{"formula": "S2 Se1 Sn6 Te3", "sg": "Pmmm", "case": "in the Pb6S2SeTe3 lattice", "xc": "GGA-PBEsol", "average DOS within approximately ±0.4 eV of the Fermi level [states/eV per atom]": 0.128}
{"formula": "Mo8 Ti1 V3", "sg": "P-4m2", "xc": "GGA-PBEsol", "average DOS within approximately ±0.4 eV of the Fermi level [states/eV per atom]": 1.155, "DOS spin polarization near E_F [%]": 9.78, "maximum spin magnetic moment on a single atom [μB]": 0.624}
{"formula": "Co2 Pu1 Si2", "sg": "Fmmm", "case": "+2.25% [100] uniaxial strain, lateral dimensions fixed", "xc": "GGA-PBEsol", "average DOS within approximately ±0.4 eV of the Fermi level [states/eV per atom]": 1.793, "maximum spin magnetic moment on a single atom [μB]": 4.659, "energy relative to the unstrained structure [meV per atom]": 6.840, "σ (uniaxial, tension positive) [GPa]": 6.528}
{"formula": "TiSnNbS6", "sg": "P-31c", "xc": "SCAN", "average DOS within approximately ±0.4 eV of the Fermi level [states/eV per atom]": 0.246}
{"formula": "Hf2MnAu9", "sg": "P4/mmm", "case": "on the lattice of Nb2MnAu9", "xc": "optB86b-vdW", "average DOS within approximately ±0.4 eV of the Fermi level [states/eV per atom]": 0.856, "DOS spin polarization near E_F [%]": -19.87, "maximum spin magnetic moment on a single atom [μB]": 4.019}
{"formula": "Ga9 In3 N2", "sg": "P-3m1", "xc": "HISS", "average DOS within approximately ±0.4 eV of the Fermi level [states/eV per atom]": 0.310}
{"formula": "Ag3 Cu1 O12 V4", "sg": "Immm", "case": "(001) biaxial strain, ε = +1.5%", "xc": "GGA-PBEsol", "remark": "doubtful: the average over energy may be far from the value at the Fermi level itself, and can even change the other way", "average DOS within approximately ±0.4 eV of the Fermi level [states/eV per atom]": 0.400}
{"formula": "Fe3 N2", "sg": "I4/mmm", "case": "AFM stacking of FM (110) layers", "xc": "MS-B86bl", "average DOS within approximately ±0.4 eV of the Fermi level [states/eV per atom]": 0.569, "maximum spin magnetic moment on a single atom [μB]": 2.809, "relative energy vs. the run started from ferromagnetic order [meV per Fe atom]": 2.82}